First-principles data

tetragonal AlIrO4 in P-421m, no. 113 was studied in AM05 (remark: doubtful: it includes the strain energy of another functional's geometry), where its relative energy vs. I41md ordering equals 8.891 meV per atom.